[SevenNet-0 (machine-learned potential)] Sc2InGaO6 (space group P-3m1): C44 = 54.08 GPa
[SCAN] Y3PbC (space group Pm-3m): bulk modulus B = 83 GPa